{"formula": "TaFe2Ni2Zn", "sg": "Imm2", "case": "1 + 1 superlattice", "xc": "DFT (r2SCAN)", "remark": "doubtful", "orbital moment of the most magnetic element [μB]": 0.050}
{"formula": "isoferroplatinum (FePt₃)", "xc": "DFT (PBEsol)", "remark": "not the ground state; doubtful", "orbital moment of the most magnetic element [μB]": 0.078}